Calculated properties

WHfTe4 (Cm) was studied in rVV10, where its energy of formation equals -0.2 eV per atom.
the Pt5Pd3 (110) surface (P4/mmm) (5.9 Å slab) was studied in r2SCAN meta-GGA (remark: doubtful), where its density of states within about 0.2 eV of the Fermi level equals 1.807 states/eV per atom.
Within DFT (PBEsol), the (10-10) surface of BaCaF2 (R-3m) (5.0 Å film) (remark: doubtful) is found to have a work function of 2.6 eV.
the potassium metatantalate (010) surface (C2/c) (10.6 Å slab) was studied in HSE06 hybrid DFT, where its mean distance to the nearest neighbour equals 1.992 Å, its distance between the film's outermost nuclei equals 10.79 Å and its shortest distance between two atoms equals 1.774 Å.
Within HSE06 hybrid DFT, Ti2Co3NiSi2Ge2 (C2) is found to have a density of states within about 0.4 eV of the Fermi level of 0.416 states/eV per atom and an energy of mixing from Ti2Co3NiSi4 and Ti2Co3NiGe4 in the C222 structure of 2.532 meV/atom.
Within r²SCAN+SOC, the MgHfZrPd (110) surface (P4mm) (11.5 Å slab) is found to have a density of states within about 0.2 eV of the Fermi level of 0.753 states/eV per atom.
TaTiCo4Al10 (C2/m) was studied in r2SCAN meta-GGA, where its density equals 5.507 g/cm³, its mean distance to the nearest neighbour equals 2.649 Å, its lattice constant a equals 9.040 Å, its lattice constant b equals 11.15 Å, its lattice constant c equals 5.394 Å and its β of the conventional cell equals 125.4 °.
the V10Mo (001) surface (C2/m) (16.8 Å slab) was studied in r²SCAN+SOC (remark: doubtful: it includes the strain energy of another functional's geometry), where its surface energy equals 3.1 J/m².
Within r2SCAN meta-GGA, the (010) surface of In3Al2N2P3 (Imm2) (5.8 Å film) is found to have an electron affinity of 4.4 eV.
Within r2SCAN meta-GGA, the (100) surface of Cs2OsO2Cl4 (I4/mmm) (14.4 Å film) is found to have an electron affinity of 4.4 eV.
Rb3LuF6 (C2/m) was studied in HSE06 hybrid DFT, where its lattice constant a equals 11.40 Å, its lattice constant b equals 6.662 Å and its lattice constant c equals 6.718 Å.
Within HSE06 hybrid DFT, a slab model of the (010) surface of ordered Mg0.5Cd0.5S (roughly 13 angstroms thick) is found to have an electron affinity of 3.6 eV.
Within DFT (PBEsol), Au-site Zn (site 3 of 3) in MgPd2Au5 (Pbam) (1-in-20 replacement) is found to have a density of states within about 0.4 eV of the Fermi level of 0.270 states/eV per atom.
Within r²SCAN+D4, the (11-20) surface of SrLaZn2Si2 (P-3m1) (8.4 Å film) is found to have a density of states within about 0.2 eV of the Fermi level of 0.466 states/eV per atom.
Within PBEsol+DMFT, a neutral Zr vacancy in Zr2Ti2CrN5 (I4/mmm) (50-atom host supercell) is found to have a largest lasting moment of a d shell in the paramagnet of 3.120 μB and a largest instantaneous moment of a d shell of 3.356 μB.
the YRhBi2 (100) surface (P4/nmm) (6.8 Å slab) was studied in r2SCAN meta-GGA, where its density of states within about 0.2 eV of the Fermi level equals 0.388 states/eV per atom.
A 2D slab of NbSeSI2 (P-1) (1 layer thick) was studied in optB88-vdW, where its electron affinity equals 3.9 eV.
Fe substituting for Mn (12-fold site) in Mn2Ge (I4/mmm) (12.5% Fe) was studied in DFT (PBEsol), where its lattice constant a equals 3.519 Å, its lattice constant c equals 12.36 Å, its mean distance from the doped site to its 12 nearest neighbours equals 2.548 Å and its change in volume per atom equals 0.748 %.
Within DFT (PBEsol), Lu-site Y in LuCo3B2 (P6/mmm) (1-in-6 replacement) is found to have a density of states within about 0.4 eV of the Fermi level of 0.630 states/eV per atom.
Te-site P (site 1 of 3) in Hg6SSe2Te3 (P1) (1-in-9 replacement) was studied in DFT (PBEsol), where its substitution energy equals 0.8 eV.
the YRuSn2 (001) surface (Cmcm) (3.7 Å slab) was studied in MS0 (remark: doubtful: it includes the strain energy of another functional's geometry), where its surface energy equals 1.4 J/m².
Mo-site Pb in molybdenum hemicarbide (P-31m) (1-in-18 replacement) was studied in vdW-DF3-opt2, where its density of states within about 0.4 eV of the Fermi level equals 0.609 states/eV per atom.
Rb4NaAgLi2Te4 (I-42m) was studied in HSE06 hybrid DFT, where its mean electron mass equals 0.22 electron masses.
Nb4N3 (Fmmm) was studied in HSE06 hybrid DFT, where its volume equals 12 Å³ per atom.
Within r²SCAN+SOC, the TiVAl2 (100) surface (I4/mmm) (5.8 Å slab) (remark: doubtful) is found to have a theoretical band gap of 0.0 eV.
Mg-site Pb (next to 4 Hf and 8 In) in Mg3HfIn4 (C2/m) (1-in-12 replacement) was studied in DFT (PBEsol), where its density of states within about 0.4 eV of the Fermi level equals 0.476 states/eV per atom.
Within HSE06 hybrid DFT, HfCo2P2 (P-3m1) is found to have a density of states within about 0.4 eV of the Fermi level of 0.477 states/eV per atom.
Hg-site As in cinnabar (mercury(II) sulfide) (P3_221) (16.7% As-doped) was studied in DFT-LDA (remark: doubtful), where its theoretical widest gap near the Fermi level equals 0.260 eV. As measured, undoped HgS (hexagonal, P3121) has a band gap of 2.0 eV (300 K).
Within DFT (PBEsol), ordered FeGa0.2Al0.8 (P4/mmm) is found to have a transverse speed of sound in a polycrystal of 4.033 km/s and an elastic Debye temperature of 590.9 K.
Within r2SCAN meta-GGA, the Ca3Au4Ge2 (110) surface (C2/m) (8.2 Å slab) is found to have a density of states within about 0.2 eV of the Fermi level of 0.362 states/eV per atom.
Pb substituting for Ga in Ti3Ga2O (P4132) (1 in 8) was studied in HSE06 hybrid DFT, where its density of states within about 0.4 eV of the Fermi level equals 0.251 states/eV per atom.
the MgCu2SiSe3Te (010) surface (Cm) (16.3 Å slab) was studied in DFT-LDA (remark: doubtful: it includes the strain energy of another functional's geometry), where its surface energy equals 0.7 J/m².